CdZnSe2 (P3m1), In on Cd's site
functional: HSE06
donor level (0/+) above E_v: 1.74 eV
donor level (0/+) below E_c: 0.02 eV

InAlSb2 (R3m), In on Al's site, in the growth that favours it most
functional: r2SCAN+rVV10 with HSE06 band edges
formation energy (charge 0, Fermi level at VBM): -0.10 eV

TaVO5 (P21/c), (10-1) surface, ending in O over O, O, V, V, O and TaO3
functional: r2SCAN
surface relaxation Δz of the outer O atoms (relative to the slab center, outward positive): 0.12 angstrom

Zn2WO4 (C2/c), Zn on W's site, in the growth that favours it most
functional: r2SCAN with HSE06 band edges
remark: further charges may be stable
defect formation energy with E_F halfway between the VBM and CBM: 2.43 eV

ZnFeAlO4 (Imma), (110) slab, terminated by half a plane of Zn over FeAlO4, from the bulk band edges
functional: r2SCAN+U
ionization potential: 5.8 eV

pyrite-type MgTe2, I_Te defect
functional: r2SCAN+rVV10 with HSE06 band edges
emission bandwidth at 300 K for hole capture by a center of charge -1: 0.29 eV

La2Ti2SiO9 (C2/m), V_Si defect
functional: r2SCAN with HSE06 band edges
zero-phonon energy for electron capture at a centre of charge 0: 2.31 eV
relaxation energy for electron capture in charge state 0: 1.18 eV
mean phonon energy E_ph for capture of an electron by the 0 charge state: 115 meV
configuration-coordinate crossing-point barrier for electron capture by the 0 charge state: 0.27 eV
luminescence band maximum for radiative capture of an electron by the defect with charge 0: 1.13 eV
luminescence band width at 300 K for capture of an electron by the defect with charge 0: 0.88 eV

Rb4CdCl6 (R-3c), neutral Cd vacancy, Cd-rich
functional: r2SCAN+rVV10
remark: ends as Cl on Cd's site beside a vacancy of Cl
change in total magnetic moment: 0.0 Bohr magnetons

KNaLaNbO5 (P4/nmm), Mg on Na's site
functional: r2SCAN with HSE06 band edges
remark: further charges may be stable
donor level (0/+) above E_v: 4.02 eV
donor level (0/+) below E_c: 1.04 eV

CuGa3As2Te2 (P-4m2), V_Te defect, defect formation energy minimized over growth conditions
functional: r2SCAN+rVV10 with HSE06 band edges
remark: further charges may be stable
formation energy (charge -1, Fermi level at VBM): 2.82 eV
formation energy (charge -2, Fermi level at VBM): 3.02 eV

BeSnP2 (I-42d), Al_Sn defect
functional: HSE06
acceptor level (−/0) above E_v: 0.04 eV
acceptor level (−/0) below E_c: 1.60 eV

wurtzite GaN (P63mc), interstitial Ga
functional: r2SCAN with HSE06 band edges
remark: further charges may be stable
triple donor level (2+/3+) above E_v: 1.86 eV
triple donor level (2+/3+) below E_c: 1.34 eV
double donor level (+/2+) above E_v: 2.30 eV
double donor level (+/2+) below E_c: 0.90 eV
donor level (0/+) above E_v: 3.17 eV
donor level (0/+) below E_c: 0.03 eV

AgInS2 (R-3m), In_Ag defect, defect formation energy minimized over growth conditions
functional: r2SCAN with HSE06 band edges
remark: further charges may be stable
formation energy (charge +2, Fermi level at VBM): -1.07 eV

Sr2ZnO3 (Pnma), N on O's site, site 4c at 0.02 0.25 0.4, in the growth that favours it most
functional: r2SCAN with HSE06 band edges
defect formation energy with E_F halfway between the VBM and CBM: 2.24 eV

CaSnP (P4/nmm), (100) slab, terminated by half a plane of CaSnP over CaSnP
functional: r2SCAN+rVV10
surface energy σ: 0.9 J/m²

wurtzite CdTe (P63mc), (11-20) slab, terminated by CdTe over CdTe
functional: r2SCAN+rVV10
half the trace of the surface stress tensor (tensile positive): 0.3 N/m

Sr6YAl(BO3)6 (R-3), La_Sr defect
functional: r2SCAN with HSE06 band edges
remark: further charges may be stable
ZPL (h⁺ capture at q = -1): 5.60 eV
relaxation energy E_rel (hole capture, initial charge -1): 1.96 eV
average phonon energy for hole capture in charge state -1: 85 meV
S (Huang–Rhys, lower bound) for h⁺ capture at q = -1: 23.0
classical barrier ΔE_b for non-radiative hole capture in the -1 charge state: 1.69 eV
emission peak energy for radiative hole capture in charge state -1: 3.64 eV

LaSbS2Br2 (P21/c), Br vacancy, site 4e at 0.42 0.12 0.37
functional: HSE06
remark: further charges may be stable
donor level (0/+) above E_v: 2.35 eV
donor level (0/+) below E_c: 0.64 eV
acceptor level (−/0) above E_v: 2.47 eV
acceptor level (−/0) below E_c: 0.52 eV

BaPbSi2O6 (Cmcm), (010) surface, ending in Ba over 4 O, from the bulk band edges
functional: r2SCAN
electron affinity (EA): 0.3 eV

monoclinic HfO2 (P21/c), S on O's site next to interstitial H
functional: PBE0
remark: a level of S_O–H_i may be missing
pairing energy (S_O^{••} + H_i^{•} -> (S_O–H_i)^{•••}, > 0 is attractive): -0.02 eV
pairing energy (S_O^{×} + H_i^{•} -> (S_O–H_i)^{•}, > 0 is attractive): 0.37 eV
pairing energy (S_O^{×} + H_i′ -> (S_O–H_i)′, > 0 is attractive): 0.37 eV

NiRhAs (P4/nmm), (100) slab, terminated by NiRhAs over NiRhAs
functional: r2SCAN
surface energy σ: 1.7 J/m²

Ti2C (Fd-3m), V_C^{×} defect, C-rich
functional: r2SCAN
unrelaxed defect formation energy: 3.31 eV
change in total magnetic moment: 0.0 Bohr magnetons

ZnAsF5 (C2/c), self-localized hole
functional: r2SCAN
self-trapping energy: 1.50 eV
energy level above the valence band maximum: 3.67 eV
lattice distortion energy: 2.17 eV
hopping energy barrier E_hop: 0.57 eV

GaTeCl (Pnnm), Cl_Te defect
functional: HSE06
transition level (−/+) above E_v: 1.77 eV
transition level (−/+) below E_c: 1.26 eV